Simulation summary

Calculations on Nb2ScLuSi2 [Pmma] with r²SCAN (remark: doubtful: the cells may differ in a second way, such as a distortion that only some of them made, so their differences needn't come from the stated change) yield an energy relative to the P4mm ordering of 1.197 meV/atom.
With r²SCAN, we obtain for Ca2AlGaN2 [Pmma] an energy relative to the P4mm ordering of 6.265 meV/atom.
Calculations on K2Mg2SbBi [Pmma] with MACE-MPA-0 (machine-learned potential) yield an energy relative to the P4mm ordering of 2.593 meV/atom.